First-principles data

Compound  Symmetry  System  Functional  Result
monoclinic As3 Li1 Si3  C2/m  -  hybrid DFT (HSE06)  calculated electronic band gap 2.12 eV
orthorhombic NaLuF₄ (sodium lutetium fluoride)  Pnma  -  hybrid DFT (HSE06)  calculated minimum direct energy gap 9.64 eV
Be3Sn2P4Se  P1  -  DFT (r2SCAN)  K0 77 GPa
monoclinic As2 Bi2 Cs5 In2 Rb1  C2/m  -  r2SCAN+rVV10  formation energy per atom -0.57 eV per atom
monoclinic Be2 Ge1 N4 Si1  Pc  -  hybrid DFT (HSE06)  calculated electronic band gap 6.10 eV
Bi4As4O11S  Pc  -  DFT (r2SCAN)  high-frequency relative permittivity 5.41
orthorhombic Ho2 Ni3 Si5  Ibam  (021) surface, spin polarization neglected  DFT (r2SCAN)  surface formation energy 1.59 J/m2
Sr3PbMg2Mo2O12  P42/n  -  DFT (PBEsol)  magnetic moment 0.00 μ_B/atom
orthorhombic Be1 Mg1 O4 Si1  Pnma  -  DFT (r2SCAN)  high-frequency relative permittivity 2.91; lowest zone-centre optical mode frequency 135 cm^-1; frequency of the highest optical mode at the Γ point (LO–TO splitting included) 1077 cm^-1
cubic Cu3 Ge4 Mg4 Zn1  P-43m  -  r2SCAN+rVV10  spectral width of the transparent region above the lowest plasmon frequency 0.00 eV; spectral bandwidth of optical hyperbolicity 0.00 eV; metric chroma (C*) 32; color coordinate L* 52; redness (a*) 9; CIE 1976 colour parameter b* -31
tetragonal Ca1 La1 Li5 Te2  P4/nmm  -  DFT (r2SCAN)  average volume per atom 26.3 Å3/atom
Ba4YBi2TaO12  R3  -  derived from HSE06, and from the Bethe-Salpeter equation (on r2SCAN's bands, from G0W0's gap), with any spin-orbit correction  optical gap (first bright exciton, SOC-corrected) 2.24 eV
orthorhombic C4 Ge1 Si3  Pmn2₁  -  HSEsol  calculated electronic band gap 3.12 eV
rhombohedral Ac1 Br2 F1  R3m  -  vdW-DF-cx  formation energy per atom -2.85 eV per atom
monoclinic Ca3 Mg5 Zn10  Cc  -  DFT (r2SCAN)  modulus of elasticity in shear 40 GPa; elastic modulus (E) 96 GPa
cubic Re4 Ta3 V1  Im-3m  -  DFT (r2SCAN)  magnetic moment 0.00 μ_B/atom
trigonal Cu1 Ga1 P2 S1 Si1  P3₁  (10-11) surface  r2SCAN+rVV10  surface formation energy 1.14 J/m2
orthorhombic Cr1 La3 S6  Pnnm  -  DFT (r2SCAN)  average volume per atom 22.7 Å3/atom
monoclinic Mg2 Se6 Zn1  P2₁/c  -  r2SCAN+rVV10  K0 60 GPa
hexagonal In1 Ir1 Zr1  P-62m  (30-32) surface  DFT (r2SCAN)  electron work function 4.14 eV
triclinic As1 In3 Se6  P-1  -  r2SCAN+rVV10  calculated electronic band gap 1.04 eV
tetragonal Mg2 Ti6 Zn1  I4/mmm  -  r2SCAN+rVV10  average volume per atom 17.7 Å3/atom
trigonal Gd3 N1 O3  P-31m  -  DFT (r2SCAN)  crystal density 8.01 g/cm^3; formation energy ΔEcp relative to the most competing phases 216 meV per atom; crystal binding energy relative to isolated atoms 6.58 eV per atom
orthorhombic Ag1 Ca1 La1 Se3  Pnma  (210) surface  DFT (r2SCAN)  surface formation energy 0.72 J/m2